{"formula": "gaseous IrOF3", "case": "name: trifluorooxoiridium", "xc": "ωB97M-V//ωB97X-D3(BJ)", "remark": "not checked against measurements", "vertical ionization energy [eV]": 11.93, "IE_ad [eV]": 11.46, "E(neutral) − E(anion) with both at the neutral equilibrium geometry [eV]": 3.46}
{"formula": "the gas-phase reaction Ge(NH2)4 → Ge(NH2)3 + NH2", "xc": "a collision-limit estimate on CCSD(T)//PBE0-D3(BJ)", "remark": "not checked against measurements", "upper limit of log10 k∞ (k∞ in s⁻¹) at 200 °C": -22.0, "upper limit of log10 k∞ (k∞ in s⁻¹) at 300 °C": -14.9, "upper limit of log10 k∞ (k∞ in s⁻¹) at 400 °C": -9.8}
{"formula": "amorphous In-Ga-Zn oxide (In:Ga:Zn = 1:1:4)", "case": "O atom (bonded to 1 Ga and 2 Zn; 2.46 Å from the defect) at interstitial H (charge -1; as H on metal; nearest metals Ga at 1.5 Å, Ga at 2.3 Å, Zn at 2.5 Å, Zn at 3.0 Å and Ga at 3.1 Å)", "xc": "r²SCAN", "remark": "not checked against measurements; a learned potential made the glass; usually not the lowest form at this charge; without the cell's charged background, about 0.2 eV higher per unit of positive charge; with the core hole its sign may differ", "initial-state contribution to the O 1s binding energy shift from the average over O atoms in the defect-free film [eV]": -0.34, "change in the atom's initial-state O 1s binding energy on introducing the defect [eV]": 0.00}
{"formula": "zincblende Si₀.₅Ge₀.₅", "case": "Hg substitutional on Si, chemically ordered alloy, total spin moment of 1 μ_B in the -1 charge state and 0 μ_B in the -2 charge state", "xc": "HSE06 + one-dimensional multiphonon theory", "remark": "the carrier changes its orbital on the way; other routes probably dominate; such values missed their lab check badly, and real capture can be far faster", "direct multiphonon electron capture cross-section at room temperature, charge state -1 [cm²]": 6.9e-21, "direct multiphonon electron capture cross-section at 150 K, charge state -1 [cm²]": 6e-23, "direct multiphonon electron capture cross-section at 450 K, charge state -1 [cm²]": 5.9e-20, "direct multiphonon electron capture coefficient at room temperature for the defect in charge state -1 [cm³/s]": 1.4e-13, "activation energy of the electron capture cross-section near 300 K, charge state -1 [eV]": 0.16}
{"formula": "O_i at the asymmetric 70° GB (10 -6 -4 1)/(8 -6 -2 -9), hcp Ru", "case": "site at rank 2 of 137 in descending stability according to a machine-learned interatomic potential, solute atoms per area 0.99 nm⁻²", "xc": "r2SCAN + Landauer transport", "remark": "this method missed its lab check on pure metals' clean boundaries", "change in specific resistance relative to the clean grain boundary [fΩ m²]": 0.065, "RA product [fΩ m²]": 0.824, "mean reflection coefficient for electrons arriving from the (10 -6 -4 1) grain [%]": 53.7, "mean reflection coefficient for electrons arriving from the (8 -6 -2 -9) grain [%]": 59.3, "specific Landauer conductance (per unit area) [×10¹⁵ S/m²]": 0.6859}
{"formula": "pair of neutral Rb and W atoms in vacuum", "case": "lowest state identified, spin-unrestricted SCF", "xc": "scalar-relativistic r2SCAN", "N_α − N_β at R = 1.4 Å": 3, "N_α − N_β at R = 1.5 Å": 3, "N_α − N_β at R = 1.6 Å": 3, "N_α − N_β at R = 1.8 Å": 5, "N_α − N_β at R = 2 Å": 5, "N_α − N_β at R = 2.2 Å": 5}
{"formula": "monoclinic HfO2(010) between TiN(001) electrodes with 3.7 more O per nm²", "case": "Ti atom (bonded to 1 C at 1.88 Å and 5 N at 2.10 to 2.44 Å; bonded to the added C; 0.3 Å outside the electrode's outer plane) at C on O's site (2.2 Å into the monoclinic HfO2(010) from the electrode's outer plane) in a stack", "xc": "r2SCAN ΔSCF", "remark": "atoms' shifts narrowly missed their lab check; one small model of the interface", "E_B(Ti 2p, with defect) − E_B(Ti 2p, same atom without defect) [eV]": -0.43}
{"formula": "isolated Al atom on defective free-standing ML GaSe (one V_Se, upper face)", "xc": "r2SCAN+rVV10", "remark": "not checked against measurements; may not be converged; a lower state that displaces an atom of the sheet isn't counted", "penetration barrier through the sheet from the most stable site [eV]": 2.47}